First-principles data

Cd4Hg2SSe5 [P3m1]
functional: PET-OMat-S (machine-learned potential)
bulk modulus: 45 GPa

cubic BaO3Ti
functional: PW91
bulk modulus: 166 GPa
experiment: bulk modulus = 200 GPa (cubic perovskite)

diamond cubic Sn
functional: LDA
bulk modulus: 46 GPa
experiment: bulk modulus = 42.6 GPa (α (diamond cubic))

wurtzite GaP [P63mc]
functional: GGA-PBEsol
bulk modulus: 85 GPa
experiment: GaP (F-43m): bulk modulus = 89.3 GPa

LaScSi2O7 [C2]
functional: GGA-PBE
bulk modulus: 132 GPa

GeO4Si [Cmmm]
functional: GGA-PBEsol
bulk modulus: 270 GPa

HfPtSi [F-43m]
functional: SevenNet-l3i5 (machine-learned potential)
bulk modulus: 148 GPa

CoSi4Ti2Zr [Pm]
functional: PET-OMat-S (machine-learned potential)
bulk modulus: 135 GPa

K2Te [Fm-3m]
functional: GGA-PBEsol
bulk modulus: 14 GPa

Ag3NbS4 [P-43m]
functional: GGA-PBE
bulk modulus: 28 GPa

H6Na3NbO7 [R3]
functional: MACE-MPA-0 (machine-learned potential)
bulk modulus: 38 GPa

Al6BGaSb8 [P-42m]
functional: PET-OMAD-S (machine-learned potential)
bulk modulus: 55 GPa

Rb4S4Se [P-43m]
functional: GGA-PBE
bulk modulus: 13 GPa

Ag2AlO4Sc [P-3m1]
functional: SevenNet-0 (machine-learned potential)
bulk modulus: 129 GPa

CdHgTe3Zn [P3m1]
functional: Stillinger-Weber (force field)
bulk modulus: 47 GPa

MgSe2Sn [P4/mmm]
functional: GGA-PBEsol
bulk modulus: 59 GPa